orthorhombic AgBTeSe (I2₁2₁2₁) / DFT-r2SCAN (remark: doubtful: the cell and its end members may not have kept one structure) / E_mix (ref. AgBSe₂ and AgBTe₂, both I4̄2d) 7.320 meV per atom
monoclinic Ag₂B₂TeSe₃ (C2) / DFT-PBEsol (remark: doubtful: the cell and its end members may not have kept one structure) / E_mix (ref. AgBSe₂ and AgBTe₂, both I4̄2d) 6.295 meV per atom